[RPBE] three-coordinated Ge defect (2 × Ge, 1 × O neighbors) near the interface of Ge(001) with SiO2, 0.6 Å into the Ge from interface 1, total charge 0, reaction: Ge• + H2O → Ge-OH + H (remark: one path at one site in one model; the bonds that change differ from those named; the released atom ends up bonded, not free; not checked against measurements): relative energy of the final state (zero: separated neutral dangling bond and H2O gas molecule) = 1.38 eV
[LC-ωPBE] a Ge dangling bond (backed by three Ge) near the interface of GeO2 on Ge(001), 1.5 Å into the Ge from interface 2, total charge 0, reaction: Ge• + H2O → Ge-OH + H (remark: one path at one site in one model; the released atom ends up bonded, not free; an end point may not be fully relaxed; the path dips below its end; not checked against measurements): relative energy of the final state (zero: separated neutral dangling bond and H2O gas molecule) = 1.03 eV
[DFT-r2SCAN] •Ga≡N3 defect near the interface of SiO2 on polar-face Al0.25Ga0.75N, 0.6 Å into the Al0.25Ga0.75N from interface 1, the metal face, (0001), of Al0.25Ga0.75N against SiO2, total charge 0, reaction: Ga• + H2O → Ga-OH + H (remark: one path at one site in one model; the released atom ends up bonded, not free; may include a change elsewhere in the stack; the products have a lower arrangement; not checked against measurements): relative energy of the final state (zero: separated neutral dangling bond and H2O gas molecule) = 0.04 eV
[HISS] three-coordinated Si defect (2 × Si, 1 × O neighbors) near the interface of Si(001) with HfO2, 0.4 Å into the Si from interface 1, the upper (001) face of Si against HfO2, total charge 0, reaction: Si• + H2O → Si-OH + H (remark: one path at one site in one model; the released atom ends up bonded, not free; an end point may not be fully relaxed; not checked against measurements): relative energy of the final state (zero: separated neutral dangling bond and H2O gas molecule) = -0.47 eV
[r2SCAN+rVV10] a Si dangling bond (backed by two Si and one O) near the interface of SiO2 on Si(001), 1.2 Å into the Si from interface 1, total charge 0, reaction: Si• + H2O → Si-OH + H (remark: one path at one site in one model; the released atom ends up bonded, not free; an end point may not be fully relaxed; not checked against measurements): relative energy of the final state (zero: separated neutral dangling bond and H2O gas molecule) = -1.24 eV
[RPBE] near-interface Si dangling bond with three Si back-bonds at HfSiO4/Si(001), 0.6 Å into the Si from interface 1, the upper (001) face of Si against HfSiO4, total charge 0, reaction: Si• + H2O → Si-OH + H (remark: one path at one site in one model; the released atom ends up bonded, not free; an end point may not be fully relaxed; the path dips below its end; the products have a lower arrangement; not checked against measurements): relative energy of the final state (zero: separated neutral dangling bond and H2O gas molecule) = 0.60 eV